Computed values

| compound | system | theory | remark | O-vacancy filling reaction energy vs. ½F2 (q_empty = 0, q_filled = +1, E_F at CBM, favorable below zero) [eV] | O-vacancy filling reaction energy vs. ½F2 (q_empty = +2, q_filled = +1, E_F at CBM, favorable below zero) [eV] |
|---|---|---|---|---|---|
| F dopant at the O site of amorphous Ga-Zn-O with cation ratio Ga:Zn = 2:1 | at an O site with original Ga–O bond lengths of 1.84, 1.86 and 1.89 Å | HSE06 (relaxed in HSE06) | a learned potential made the glass; not checked against measurements; one site in one model | -3.77 | -5.04 |